With rMS-RPBEl, we obtain for Zn on the Al site (Zn_Al) (site 3 of 4) in GaAl2N2As in #156 (1 in 16) a DOS within ~0.4 eV of E_F of 0.081 states/eV per atom.
With r2SCAN+D4, we obtain for the neutral Sb vacancy (V_Sb) (site 1 of 2) in Sr2Sb2O7 weberite (44-atom cell, from the pure elements) an E_form of 14.7 eV.
With MVS, we obtain for a (100)-oriented surface of PdAu4In in #12 (8.7 Å film) (remark: doubtful) a DOS within ~0.2 eV of E_F of 0.522 states/eV per atom.
With PBEsol, we obtain for a (001)-oriented surface of Sc5PS4 in #71 (9.1 Å film) a DOS within ~0.2 eV of E_F of 0.646 states/eV per atom.
Calculations on the (10-10) surface of Bi in P63/mmc (9.3 Å film) with PBEsol yield an E_surf of 0.2 J/m2. Measurements on Bi (phase not stated) find a mean surface energy of 0.55 J/m² (523 K, approximate value).
With r2SCAN, we obtain for YZn6Ga2 in P4/mmm a lattice parameter along the a axis of 4.036 Å and a length of lattice vector c of 8.989 Å.
Calculations on a neutral Al vacancy (site 4 of 4) in ScHf2Al9 in P4/mmm (24-atom cell) with r2SCAN+SOC yield a DOS within ~0.4 eV of E_F of 0.340 states/eV per atom.
With r2SCAN, we obtain for Au on the Pd site (Au_Pd) in potarite (PdHg) (25% Au) a mean dopant-site bond length (CN = 12) of 2.952 Å and a change in average atomic volume of 2.757 %.
Calculations on MoSi3C4 in #25 with HSE12s yield a DOS within ~0.4 eV of E_F of 0.182 states/eV per atom.
Calculations on the neutral Sn vacancy (V_Sn) in La2FeSnO6 in #148 (40-atom cell) with r2SCAN (remark: not the ground state) yield a total magnetization of the cell of 20 Bohr magnetons and a maximum atom-resolved spin moment of 4.095 Bohr magnetons.
With MACE-MPA-0 (machine-learned potential), we obtain for a (101)-oriented surface of Ti2Co2Pd in #127 (7.9 Å film) an E_surf of 2.2 J/m2.
With WC, we obtain for a (11-20)-oriented surface of hexagonal close-packed Sn (11.8 Å film) (remark: doubtful: it includes the strain energy of another functional's geometry) an E_surf of 0.5 J/m2. Measurements on Sn (I41/amd) find a mean surface energy of 0.685 J/m² (in Sn vapour, wire stretching).
With PBEsol, we obtain for Cd4Au4In3Sn in #215 (remark: doubtful) a mixing energy relative to CdAuSn and CdAuIn in the F-43m structure of -3.083 meV per atom.
Calculations on ZrGe3 in #63 with PBEsol yield a mean atomic volume of 18 Å3/atom.
With HSE12, we obtain for a thin (100)-oriented layer of PtB (about 8 Å thick, with Ni for the outermost Pt) (remark: doubtful) a DOS within ~0.2 eV of E_F of 0.188 states/eV per atom.
With r2SCAN+SOC, we obtain for GaBi2 in I4/mmm (remark: doubtful: it includes the strain energy of another functional's geometry) an E_form of 0.2 eV per atom.
Calculations on Zn on the Al site (Zn_Al) (site 1 of 2) in Ga4Al2N3P3 in #3 (1 in 8) with r2SCAN-L (remark: doubtful: it includes the strain energy of another functional's geometry) yield an energy of substitution of 1.7 eV.
Calculations on La2Au4Al3Si in #115 with PBEsol yield a DOS within ~0.4 eV of E_F of 0.501 states/eV per atom.
Calculations on the (100) surface of Ga2PAs in Pca21 (10.2 Å film) with HSE06 yield a CBM depth below vacuum of 3.9 eV.
Calculations on Zn on the In site (Zn_In) in KInO2 in #166 (1 in 7) with PBEsol+D3 yield a total magnetization of the cell of 1 Bohr magnetons and a maximum atom-resolved spin moment of 0.128 Bohr magnetons.
Calculations on SrCaLa2Ag2Te6 in #6 with PBEsol yield an aggregate shear-wave velocity V_S of 1.827 km/s, a θ_D from elastic constants of 192.3 K and a hole eff. mass (directional harmonic avg.) of 0.374 m0.
Calculations on Sb substituting for Ge (site 1 of 3) in Ge5Te6 in C2/m (1 in 15) with HSE06 yield a DOS within ~0.4 eV of E_F of 0.431 states/eV per atom.
With PET-OMat-S+D3(BJ) (machine-learned potential), we obtain for a (10-10)-oriented surface of Rb2KRhCl6 in #164 (12.1 Å film) an E_surf of 0.2 J/m2.
With HSE12s, we obtain for a (110)-oriented surface of FeCo3Ga2 in #123 (6.0 Å film) (remark: doubtful: the cells may be in different spin or electronic states, so their differences needn't come from the stated change) a DOS within ~0.2 eV of E_F of 0.286 states/eV per atom and a spin polarization P close to the Fermi level of 17.40 %.